formula & space group & case & theory & remark & formation energy [eV] \\
\hline
Au$_4$Mg$_6$Sr & #187 & neutral vacancy on the Mg sublattice (V$_\text{Mg}$) (11-fold site), 33-atom cell, chemical potentials of the pure elements & WC & doubtful: it includes the strain energy of another functional's geometry & 1.92 \\
Zn$_2$Ni$_6$C & #123 & neutral vacancy on the Ni sublattice (V$_\text{Ni}$) (12-fold site), 36-atom cell, chemical potentials of the pure elements & DFT (PBEsol) & - & 1.55 \\